Q: What does DFT-HSE06 give for palladium at an interstitial site in hexagonal La2O3 (remark: a lower state may be missing; less sure for a partly filled d or f shell; r2SCAN misplaces the host's 4f levels; the host's gap may be too narrow; this method missed its lab check)?
A: The transition level ε(0/2−) measured from the VBM is 4.14 eV and the transition level ε(0/2−) measured down from the CBM is 1.10 eV.

Q: What does HISS give for a silicon monovacancy adjacent to hydrogen at an interstitial site in α-quartz O2Si (P3221) (spin state with total moment 1 μB for defect charge -2 and 0 μB for defect charge -3, metastable form of the defect at charge -2) (remark: one charge is never the lowest (negative U); an unsure charge correction; this method missed its lab check)?
A: The transition level ε(2−/3−) measured from the VBM is 4.97 eV and the transition level ε(2−/3−) measured down from the CBM is 4.00 eV.

Task: estimate the G0W0@r2SCAN + r2SCAN relaxation energies result for iridium replacing tin in O4SnZn2 (P4122) (remark: spin-orbit coupling matters here, and is left out; less sure for a partly filled d or f shell; the host's gap may be too narrow; not converged with the cell's size; not checked against measurements).
Answer: acceptor ionization energy (0/−) 3.36 eV

Q: What does G0W0@r2SCAN + r2SCAN relaxation energies give for chlorine at an interstitial site in ordered Mg0.5Zn0.5O (Pmc21) (ordered alloy) (remark: a lower state may be missing; a charge may not be stable; the host's gap may be too narrow; the carriers probably lie mostly on the host's atoms; the guest may have taken a host atom's site; not converged with the cell's size; not checked against measurements)?
A: The acceptor ionization energy (0/−) is 2.43 eV.

Q: What does r2SCAN+rVV10+SOC give for Co adatom on freestanding monolayer 1T-HfS2 (remark: such values missed their lab check)?
A: The transition level ε(2+/+) measured from the VBM is -0.44 eV, the transition level ε(2+/+) measured down from the CBM is 2.00 eV and the charge-state transition energy E(+2/+1) on the absolute vacuum scale is -7.08 eV.

Task: estimate the DFT-HSE06 result for gold replacing zirconium in zircon (O4SiZr) (remark: spin-orbit coupling matters here, and is left out; less sure for a partly filled d or f shell; the host's gap may be too narrow).
Answer: acceptor ionization energy (0/−) 1.60 eV, transition level ε(0/−) measured down from the CBM 4.85 eV, transition level ε(−/2−) measured from the VBM 2.63 eV, transition level ε(−/2−) measured down from the CBM 3.83 eV, transition level ε(2−/3−) measured from the VBM 4.61 eV and transition level ε(2−/3−) measured down from the CBM 1.85 eV

Task: estimate the r2SCAN+rVV10 with HSE06 band edges result for tantalum at an interstitial site in Bi3SbTe6 (R-3m) (ordered alloy) (remark: a lower state may be missing; spin-orbit coupling matters here, and is left out; less sure for a partly filled d or f shell; a charge may not be stable; an unsure finite-size correction; this method missed its lab check).
Answer: transition level ε(5+/3+) measured from the VBM 0.18 eV and transition level ε(5+/3+) measured down from the CBM 0.51 eV

Q: What does DD-r2SCAN give for carbon replacing aluminum adjacent to gallium replacing aluminum in alpha-Al2O3 (lowest-energy configuration for each charge state) (remark: not checked against measurements)?
A: The transition level ε(3+/2+) measured from the VBM is 1.26 eV, the pressure derivative of the (+3/+2) level position above the valence-band maximum is -15 meV/GPa and the pressure derivative of the (+3/+2) level depth below the conduction-band minimum is 65 meV/GPa.

Task: estimate the DFT-r2SCAN result for beryllium replacing gallium adjacent to carbon replacing oxygen in monoclinic Ga2O3 (lowest-energy configuration for each charge state) (remark: the pair may not be bound; not checked against measurements).
Answer: transition level ε(+/−) measured from the VBM 2.24 eV, pressure derivative of the (+1/-1) level position above the valence-band maximum -13 meV/GPa and pressure derivative of the (+1/-1) level depth below the conduction-band minimum 59 meV/GPa

Q: What does r2SCAN+rVV10 with HSE06 band edges give for palladium replacing germanium in cristobalite-like GeSe2 (I-42d) (remark: less sure for a partly filled d or f shell; a charge may not be stable)?
A: The transition level ε(2−/3−) measured from the VBM is 2.19 eV and the transition level ε(2−/3−) measured down from the CBM is 0.18 eV.

Task: estimate the DD-RSH-CAM result for boron at an interstitial site in stibnite S3Sb2 (Pnma) (remark: a lower state may be missing; this method missed its lab check).
Answer: transition level ε(3+/+) measured from the VBM 0.85 eV, transition level ε(3+/+) measured down from the CBM 0.97 eV, transition level ε(+/−) measured from the VBM 1.49 eV and transition level ε(+/−) measured down from the CBM 0.32 eV

Q: What does HISS give for Ti on Y's site in cubic Y2O3 (Ia-3) (on the Y site with 6 O neighbours at a mean 2.28 Å, net spin 1 μB at charge +2 and 0 μB at charge +1, in a metastable form at charge +1) (remark: the host itself traps this carrier about as well; this method missed its lab check)?
A: The transition level ε(2+/+) measured from the VBM is 0.90 eV and the transition level ε(2+/+) measured down from the CBM is 5.52 eV.

Task: estimate the DFT-r2SCAN result for C on O's site next to Ge on Zr's site in monoclinic ZrO2 (P21/c) (in its lowest form at each charge) (remark: not checked against measurements).
Answer: transition level ε(4+/2+) measured from the VBM 1.78 eV, pressure derivative of the (+4/+2) level position above the valence-band maximum 7 meV/GPa and pressure derivative of the (+4/+2) level depth below the conduction-band minimum -6 meV/GPa

Q: What does DD-r2SCAN give for titanium replacing silicon adjacent to hydrogen at an interstitial site in 4H-CSi (lowest-energy configuration for each charge state) (remark: not checked against measurements)?
A: The transition level ε(+/−) measured from the VBM is 1.94 eV, the pressure derivative of the (+1/-1) level position above the valence-band maximum is -5 meV/GPa and the pressure derivative of the (+1/-1) level depth below the conduction-band minimum is 8 meV/GPa.

Q: What does DFT-r2SCAN give for a germanium substitutional adjacent to a magnesium substitutional in C (Fd-3m) (total spin moment of 1 μB in the -1 charge state and 0 μB in the -2 charge state) (remark: it has rearranged away from the named sites; the pair isn't bound at some charges; one charge would lose its carrier to a band; this method missed its lab check)?
A: The transition level ε(−/2−) measured from the VBM is 4.37 eV and the transition level ε(−/2−) measured down from the CBM is -0.01 eV.

Q: What does DD-r2SCAN give for iron replacing hafnium in HfO4Si (I41/amd) (spin state with total moment 7 μB for defect charge +1 and 6 μB for defect charge 0, metastable form of the defect at charge +1) (remark: the spin is unsure)?
A: The transition level ε(+/0) measured from the VBM is 1.01 eV and the donor ionization energy (+/0) is 7.57 eV.

Q: What does PBEsol on r2SCAN geometries give for an interstitial Fe atom in amorphous hydrogenated silicon nitride, a-SiN:H, containing 20 at.% H (averaged over the lowest-energy site in each cell) (remark: not checked against measurements; the glass is a bond-switching model; the guest binds to a flaw of the glass in some cells; this method may prefer other sites)?
A: The transition level ε(+/0) measured from the VBM is 1.26 eV.

Task: estimate the DFT-HSE06 result for Nb on Pb's site in galena (PbS) (Fm-3m) (remark: spin-orbit coupling matters here, and is left out; less sure for a partly filled d or f shell; this method missed its lab check).
Answer: transition level ε(3+/2+) measured from the VBM 0.55 eV and transition level ε(3+/2+) measured down from the CBM 0.26 eV

Task: estimate the DD-RSH-CAM result for Cr on Sc's site in cubic Sc2O3 (Ia-3) (on the 8a site with 6 O neighbours at a mean 2.12 Å) (remark: a charge may not be stable; less sure for a partly filled d or f shell; the host's gap may be too wide; this method missed its lab check).
Answer: acceptor ionization energy (0/−) 5.40 eV and transition level ε(0/−) measured down from the CBM 1.87 eV

Task: estimate the DD-r2SCAN result for magnesium replacing tin in rutile O2Sn (P42/mnm) (total spin moment of 1 μB in the -1 charge state and 0 μB in the -2 charge state).
Answer: transition level ε(−/2−) measured from the VBM 1.88 eV and transition level ε(−/2−) measured down from the CBM 2.11 eV

Q: What does DFT-HSE06 give for a vacancy of In next to interstitial H in InGaZnO4 (P2/m) (with its cations ordered, on the In site with 6 O neighbours at a mean 2.19 Å, net spin 2 μB at charge +2 and 1 μB at charge +1) (remark: the same atoms are lower as another defect)?
A: The transition level ε(2+/+) measured from the VBM is 0.77 eV and the transition level ε(2+/+) measured down from the CBM is 2.25 eV.

Task: estimate the r2SCAN with HSE06 band edges result for lead replacing zinc in zincblende SZn (F-43m) (remark: spin-orbit coupling matters here, and is left out; the host's gap may be too narrow).
Answer: transition level ε(2+/+) measured from the VBM 0.55 eV, transition level ε(2+/+) measured down from the CBM 2.82 eV, transition level ε(+/0) measured from the VBM 1.18 eV and donor ionization energy (+/0) 2.19 eV

Q: What does DFT-r2SCAN give for a platinum substitutional adjacent to an antimony substitutional in Si (lowest-energy configuration for each charge state) (remark: the spin is unsure)?
A: The transition level ε(+/0) measured from the VBM is 0.39 eV, the pressure derivative of the (+1/0) level position above the valence-band maximum is 2 meV/GPa and the pressure derivative of the (+1/0) level depth below the conduction-band minimum is -20 meV/GPa.

Task: estimate the DD-r2SCAN result for tin replacing hafnium adjacent to tantalum replacing hafnium in monoclinic HfO2 (total spin moment of 1 μB in the -2 charge state and 2 μB in the -3 charge state) (remark: the pair isn't bound at some charges).
Answer: transition level ε(2−/3−) measured from the VBM 5.99 eV and transition level ε(2−/3−) measured down from the CBM 0.59 eV